| Formula | System | Theory | Remark | Result |
|---|---|---|---|---|
| otherwise H-covered Si(110) | band of the Si-H stretch of SiH bonded to three Si (2 modes per cell) at the reacting site before the step SiH3Cl(g) → SiH3* + Cl* (at two bonded surface atoms (bare Si and bare Si)), 1.3 nm² cell | r2SCAN+rVV10 | - | d<sub>avg</sub> of the bonds involved in the stretching mode 1.495 Å; bond-parallel Cartesian force constant k<sub>∥</sub> between the two bonded atoms 15.8 eV/Å² |
| β-Si<sub>3</sub>N<sub>4</sub>(0001) with NH<sub>2</sub> and NH coverages of 6.0 and 6.0 nm⁻² | band of the symmetric C-H stretch of CH3 bonded to C (3 modes per cell) at the reacting site after the step N-H* + Hf(NEtMe)4 → N-Hf(NEtMe)3* + HNEtMe, cell covering 1.5 square nanometres | rev-vdW-DF2 | the product may have lower forms | d<sub>avg</sub> of the bonds involved in the stretching mode 1.103 Å |
| alpha-cristobalite SiO<sub>2</sub> (101) surface carrying 4.9 × 10¹⁴ single silanols/cm² | band of the O-H stretch of OH bonded to Si (3 modes per cell) at the reacting site before the step O-H* + HfCl4 → O-HfCl3* + HCl, cell covering 1.6 square nanometres | rev-vdW-DF2 | - | d<sub>avg</sub> of the bonds involved in the stretching mode 0.976 Å |
| hydroxylated monoclinic HfO2(-111), with 2.3 terminal OH and 2.3 bridging OH per nm² | band of the O-C stretch of C bonded to Mo and O (the higher in wavenumber of 2 such; one mode per cell) at the reacting site after the step Mo(CO)6 → Mo(CO)5* + CO, 1.3 nm² cell | r2SCAN+rVV10 | the product may have lower forms | d<sub>avg</sub> of the bonds involved in the stretching mode 1.164 Å; bond-parallel Cartesian force constant k<sub>∥</sub> between the two bonded atoms 88.0 eV/Å² |